Computed values

| Compound | Case | Functional | d(La–O) for the 4 closest O atoms [Å] | La–O stretching force constant for the 4 nearest O neighbors [eV/Å²] |
|---|---|---|---|---|
| wurtzite beryllium oxide | La on the Be site, defect charge of +1 | r²SCAN | 2.14 | 14.5 |